| Compound | Space group | Case | Method | Remark | Result |
|---|---|---|---|---|---|
| NdZn2Si2 | I4/mmm | - | r2SCAN | - | α²F-weighted log-average phonon energy from r2SCAN 14.6 meV; intrinsic London penetration depth calculated with r²SCAN 43 nm; ξ0 (clean limit, r2SCAN) 807 nm; r2SCAN superconducting gap anisotropy on the Fermi surface 39 %; λep⟨(ħω)²⟩ with the r²SCAN functional 217 meV² |
| NaCaTa₂O₆ | Pmn2₁ | - | r2SCAN | - | net magnetization 0.00 Bohr magnetons per atom |
| RbMgAsO₄ | P2₁/m | - | HSE06 | - | net magnetization 0.00 Bohr magnetons per atom |
| TiV2 | P-3m1 | (11-20) surface | r2SCAN+rVV10 | - | surface formation energy 2.38 J m-2 |
| Mg4MnO5 | R-3m | temperature: 300, grain: 20 | Boltzmann equation in PET-OMat, on a structure that the potential relaxed and DFT didn't | - | isotropic average of the lattice thermal conductivity κl at 300 K from MLP-based BTE calculations 13.77 W m-1 K-1; directionally averaged lattice thermal conductivity κL of the isotopically pure crystal at 300 K from the phonon BTE with an ML potential 14.65 W m-1 K-1; average fractional linewidth Γ/ω at T = 300 K from the phonon BTE with an ML potential 1.35 %; 4-phonon scattering normalised by total scattering for heat-transporting modes at 300 K (phonon Boltzmann equation, MLFF) 10.1 %; MLIP-BTE mean free path Λ50 at 50% thermal conductivity accumulation at 300 K 12.7 nm; mean phonon thermal conductivity κph at 300 K and 20 nm grain size from the Boltzmann transport equation with a machine-learned interatomic potential 8.14 W m-1 K-1 |
| Cu9Au5 | R-3m | (0001) surface | r2SCAN | - | surface formation energy 0.96 J m-2 |
| Zn3BeS4 | Pmn21 | temperature: 300 | r2SCAN | - | maximum directional lattice thermal conductivity at 300 K from the Boltzmann transport equation with r2SCAN 17.39 W m-1 K-1; isotopically pure average lattice thermal conductivity at 300 K (r2SCAN, BTE) 18.18 W m-1 K-1; τ_4ph⁻¹/τ_tot⁻¹ for heat-carrying modes (r2SCAN-BTE, T = 300 K) 9.0 %; Λ50 at 300 K (phonon BTE, r2SCAN) 310.1 nm; lattice thermal conductivity along the a axis at 300 K from the Boltzmann transport equation with r2SCAN 17.05 W m-1 K-1; b-axis lattice thermal conductivity at 300 K from the Boltzmann transport equation with r2SCAN 17.38 W m-1 K-1 |
| V₂WO₆ | P-31m | - | r2SCAN+U | - | G 131 GPa; elastic modulus 335 GPa |
| TiSi₃₉C₄₀ | Pm | wavelength: 355, thickness: 2000, diameter: 80, bias: 5, gap: HSE06, bands: semilocal | HSE06, without spin-orbit coupling | - | calculated absorber energy bandgap (Eg) in the photodiode 2.64 eV |
| Os2O3Br4 | Pmmm | - | r2SCAN+rVV10 | - | G 41 GPa; elastic modulus 100 GPa |
| GdAlNb₂O₆ | C2 | - | r2SCAN | - | volume per atom 12.4 Å³/atom |
| Sr₂Pb | P-62m | - | r2SCAN | - | bulk modulus 27 GPa |
| BiInSe₂ | R-3m | (10-17)-oriented surface | r2SCAN | - | surface formation energy 0.23 J m-2 |
| Y₅N₃F₄ | I4/mmm | - | r2SCAN+D4, for the best-conducting or the mean polarisation | - | ħω_p of the lowest plasmon (most conductive polarisation or polarisation average) 2.19 eV |
| Sr₄Ga₈Ge₁₅ | R3 | (12-32)-oriented surface | r2SCAN+rVV10 | - | surface formation energy 0.94 J m-2 |
| ordered Hg₀.₂₅Cd₀.₅Zn₀.₂₅Se | I-42m | - | r2SCAN | - | net magnetization 0.00 Bohr magnetons per atom |
| Ga₄GeS₄ | Pa-3 | - | HSEsol | - | E_form -0.68 eV atom⁻¹ |
| Se₈S | C2 | - | r2SCAN+rVV10 | - | volume per atom 26.6 Å³/atom |
| Si2Te3 | C2 | - | HSE06+D3 | - | volume per atom 29.9 Å³/atom |
| Na2LiMgB6C6 | P312 | - | anisotropic Eliashberg theory in r2SCAN | - | anisotropic Migdal–Eliashberg critical temperature Tc calculated with r²SCAN 49.6 K |
| BaLa₂O₄ | Fd-3m | (100)-oriented surface | r2SCAN | may be polar | surface formation energy 1.04 J m-2 |
| Mg₅Al₁₄Si₅P₂₄ | P1 | - | PBEsol | - | G 39 GPa; elastic modulus 100 GPa |
| CrMoSe4 | Pm | (102) surface | r2SCAN+rVV10 | may be polar | surface formation energy 0.52 J m-2 |
| Be₇SiN₆ | P-4m2 | (001)-oriented surface | r2SCAN | - | surface formation energy 1.89 J m-2 |
| KMoO₂ | R-3m | - | r2SCAN+U | - | E_form -1.92 eV atom⁻¹ |
| NaTaTe₂ | P6₃/mmc | - | r2SCAN | - | crystal density 7.55 g cm⁻³; E_hull (compound itself excluded from the hull) 58 meV atom⁻¹; cohesive energy of the solid 4.02 eV atom⁻¹ |
| Cu₄Te₃ | R-3m | - | r2SCAN | - | rms group velocity of electrons at the Fermi energy 5.33 10⁵ m/s; a-axis plasma frequency 4.49 eV; ωp (E ∥ b) 4.49 eV; ħω_p,c 2.23 eV |
| Ni₂Be₆Si | I4₁/amd | (105)-oriented surface, NM calculation | r2SCAN | - | surface formation energy 2.08 J m-2 |
| MgNb2Si2 | P4/mbm | (221) surface | r2SCAN | - | work function Φ 4.23 eV |
| ordered Hg₀.₁₂₅Cd₀.₈₇₅S₂ | R-3 | - | r2SCAN+rVV10 | - | bulk modulus 70 GPa |
| PtTe | R-3m | (0001)-oriented surface | r2SCAN+D4 | - | surface formation energy 0.21 J m-2 |
| La₂FeMoO₆ | P2₁/c | - | r2SCAN+U with independent particles and r2SCAN+U's gap | - | polarization anisotropy of the absorption onset 0.08 eV; independent-particle electronic dielectric constant 6.02; abs. coeff. (589 nm) 17.64 per μm; photovoltaic efficiency limit for an absorber thickness of 30 nm 11.1 % |